Calculated properties

At the PBEsol on HSE06 geometries level, Ir on Ti's site in rutile TiO2 [P42/mnm] (charge +2, spin 3/2, about D2h symmetry, nucleus: Ti with 6 O at 1.86 to 2.06 Å, 3.06 Å from the atom with the most spin, mean of 2 alike) (remark: hardly checked against measurements for such a metal) shows an isotropic hyperfine parameter a for ⁴⁷Ti of -3.74 MHz and a ⁴⁷Ti anisotropic hyperfine coupling b (A∥ = a + 2b) of -0.75 MHz.
At the LAK on r2SCAN geometries level, an O atom (bonded to 3 Ga and 1 Zn; 3.44 Å from the defect) at an O vacancy (charge 0; the missing O was bonded to 1 Ga and 3 Zn; nearest metals Zn at 1.5 Å, Zn at 1.6 Å, Zn at 1.9 Å, Ga at 1.9 Å and Zn at 3.7 Å) in amorphous gallium zinc oxide with an atomic Ga:Zn ratio of 1:1 (remark: such values missed their lab check; a learned potential made the glass) shows a ¹⁷O quadrupole coupling constant (C_Q) of -2.88 MHz.
At the rev-vdW-DF2 level, the band of the antisymmetric N-H stretch of weakly hydrogen-bonded NH2 bonded to Hf and Si (2 modes per cell) at the reacting site after the step N-HfCl3* + N2H4 → N-HfCl2(NHNH2)* + HCl (earlier: HfCl4 binds at N-H and loses Cl as HCl) on β-Si3N4(0001) with NH2 and NH coverages of 6.0 and 6.0 nm⁻² (cell covering 1.5 square nanometres) (remark: not checked against measurements; the product may have lower forms) shows a surface-normal component of the infrared intensity per cell of 13 km/mol.
At the PBEsol on HSE06 geometries level, Y on Hf's site next to interstitial H in monoclinic HfO2 [P21/c] (charge +1, spin 1/2, about C1 symmetry, nucleus: Hf with 7 O at 2.06 to 2.19 Å, 2.17 Å from the atom with the most spin) (remark: the isotropic part lacks core polarization) shows an isotropic component of the ¹⁷⁷Hf hyperfine tensor of -12.0 MHz and a ¹⁷⁷Hf anisotropic hyperfine parameter b (A∥ = a + 2b) of -0.27 MHz.